DFT results

| formula | case | theory | remark | initial-state ΔBE(O 1s) vs. the O mean in the defect-free film [eV] | initial-state oxygen 1s core-electron binding energy minus that of the same atom without the defect [eV] |
|---|---|---|---|---|---|
| non-crystalline InGaZnO4 | O atom (bonded to 3 In; 3.09 Å from the defect) at interstitial H (charge +1; as a hydroxyl; nearest metals Ga at 2.5 Å, Zn at 2.6 Å, Zn at 2.7 Å, In at 2.7 Å and Zn at 3.1 Å) | r2SCAN meta-GGA | not checked against measurements; a learned potential made the glass; without the cell's charged background, about 0.2 eV higher per unit of positive charge; with the core hole its sign may differ | -0.28 | 0.00 |